Relaxed structures from a DFT study of a recoiling W atom in WSe2; 2H polytype, bonded to 6 Se, 150-atom cell at 0 K, at r2SCAN+rVV10's lattice, 24° from pointing at a bonded neighbour, on a line that passes 1.0 Å from the Se atom 2.3 Å ahead

They can include metastable forms, forms that only their symmetry keeps from distorting, and reference structures, such as a clean host or a free molecule. Many lattices were held, and may come from another functional. Learned potentials proposed many of the starting structures, and made any amorphous part.

A supercell after a recoil (100 Se and 50 W atoms), relaxed in r2SCAN:
150
Lattice="6.6108 5.7251 -13.1797 1.6527 8.5876 13.1797 16.5269 0 0" pbc="T T T"
Se 8.353 6.569 -11.587
Se 17.987 6.645 -11.622
Se 11.543 6.644 -11.491
Se 14.77 6.661 -11.492
Se 21.492 6.72 -11.545
W 21.357 4.837 -10.005
W 19.704 7.592 -10.018
W 8.297 4.751 -9.927
W 18.107 4.751 -9.931
W 11.517 4.733 -9.825
W 14.8 4.741 -9.84
W 9.904 7.524 -9.801
W 13.158 7.61 -9.798
W 16.431 7.608 -9.85
Se 19.812 3.781 -8.391
Se 6.518 3.908 -8.313
Se 8.161 6.69 -8.32
Se 18.118 6.685 -8.253
Se 9.844 3.792 -8.169
Se 13.165 3.781 -8.158
Se 16.489 3.796 -8.222
Se 14.816 6.641 -8.16
Se 21.336 6.72 -8.164
Se 11.541 6.622 -8.129
Se 18.951 4.219 -5.749
Se 17.117 5.316 -5.155
Se 5.014 4.783 -4.875
Se 14.433 4.821 -4.856
Se 6.459 7.663 -4.879
Se 19.644 7.687 -4.921
Se 16.195 7.884 -4.858
Se 8.088 10.522 -4.876
Se 21.283 10.528 -4.866
Se 8.135 4.79 -4.831
Se 11.339 4.804 -4.813
Se 9.73 7.66 -4.85
Se 12.985 7.697 -4.822
Se 11.384 10.531 -4.842
Se 17.983 10.55 -4.825
Se 14.665 10.572 -4.806
W 3.299 3.747 -3.338
W 16.173 3.865 -3.28
W 4.781 6.693 -3.255
W 17.894 6.861 -3.285
W 8.09 6.705 -3.181
W 11.354 6.718 -3.155
W 14.64 6.742 -3.174
W 6.429 9.571 -3.219
W 9.723 9.573 -3.189
W 13.016 9.595 -3.151
W 19.649 9.563 -3.197
W 6.514 3.837 -3.141
W 9.737 3.844 -3.134
W 12.967 3.846 -3.13
W 16.309 9.638 -3.127
Se 18.024 4.792 -1.845
Se 3.139 1.948 -1.561
Se 16.369 1.981 -1.581
Se 4.777 4.796 -1.567
Se 19.627 7.625 -1.585
Se 6.398 7.658 -1.56
Se 6.466 1.93 -1.462
Se 9.764 1.93 -1.472
Se 13.074 1.91 -1.504
Se 8.103 4.824 -1.471
Se 11.36 4.82 -1.463
Se 14.664 4.816 -1.512
Se 9.707 7.683 -1.504
Se 13.008 7.68 -1.495
Se 16.318 7.684 -1.511
Se 8.065 10.532 -1.542
Se 11.351 10.536 -1.504
Se 14.662 10.54 -1.458
Se 18.03 10.522 -1.495
Se 21.312 10.513 -1.546
Se 13.158 3.809 1.568
Se 14.769 6.713 1.648
Se 6.566 9.47 1.644
Se 19.724 9.463 1.645
Se 21.396 12.348 1.568
Se 8.221 12.405 1.622
Se 18.072 12.359 1.647
Se 6.526 3.805 1.735
Se 9.875 3.823 1.745
Se 4.868 6.62 1.718
Se 8.2 6.631 1.734
Se 18.078 6.612 1.717
Se 9.855 9.48 1.702
Se 13.136 9.507 1.699
Se 16.433 9.504 1.688
Se 11.574 12.312 1.662
Se 14.804 12.366 1.687
Se 3.156 3.771 1.777
Se 11.493 6.593 1.762
Se 16.465 3.607 1.874
W 21.412 10.424 3.25
W 14.737 4.78 3.317
W 8.187 10.484 3.309
W 18.103 10.462 3.324
W 11.638 4.641 3.423
W 4.86 4.735 3.402
W 8.197 4.738 3.403
W 17.969 4.757 3.406
W 6.531 7.6 3.365
W 9.843 7.59 3.396
W 13.134 7.62 3.365
W 16.431 7.602 3.357
W 19.738 7.596 3.363
W 11.497 10.451 3.368
W 14.791 10.465 3.358
Se 3.149 3.751 5.022
Se 9.909 3.753 5.048
Se 4.865 6.66 5.042
Se 14.751 6.67 5.013
Se 6.533 9.549 4.977
Se 9.813 9.537 5.025
Se 13.142 9.52 5.037
Se 16.455 9.522 5.009
Se 19.772 9.536 4.981
W 13.679 3.353 5.076
Se 6.529 3.786 5.064
Se 11.537 6.596 5.055
Se 8.183 6.655 5.057
Se 18.067 6.677 5.05
Se 16.257 3.899 5.231
Se 3.137 7.642 8.31
Se 13.036 7.67 8.343
Se 16.345 7.666 8.304
Se 4.921 10.325 8.314
Se 14.672 10.53 8.35
Se 18.003 10.537 8.271
Se 6.472 7.629 8.361
Se 9.747 7.663 8.378
Se 8.144 10.497 8.378
Se 11.398 10.522 8.372
W 3.149 9.582 9.939
W 1.469 6.706 9.966
W 4.783 6.707 10.005
W 11.404 6.71 10.025
W 14.702 6.711 9.982
W 6.492 9.513 10.047
W 9.768 9.56 10.049
W 13.052 9.564 10.023
W 16.368 9.576 9.967
W 8.092 6.713 10.054
Se 3.112 7.691 11.627
Se 16.364 7.673 11.636
Se 6.423 7.638 11.711
Se 9.765 7.653 11.711
Se 13.074 7.65 11.674
